crystal & symmetry & functional & result \\
\hline
Zr3Ru2NiGa3 & P-62m & PET-OMat-S (machine-learned potential) & average volume per atom 16.7 Å³ per atom \\
Cu$_2$NiIn & P4/mmm, no. 123 & HSE & enthalpy of formation -0.06 eV per atom \\